transition state in the aqueous cleavage of the Ge-Si bond of GeH2-Si on an edge of a ten-atom cage cut from silicon and capped with H, as on a (100) face, with Si elsewhere (a cluster model of SiGe) by HF2⁻, 3 further explicit waters, etchant at 1 mol/L, direct path with no adduct; at this point: Ge-F forms, Ge-Si breaks and H transfer; ωB97M-V/SMD//B3LYP-D4; Ge(central)–Si(leaving) Wiberg index: 0.06; q_IAO(central Ge): 0.69 e; IAO charge q(Si) of the leaving atom: -0.18 e; Ge-F WBO (bond being formed): 0.53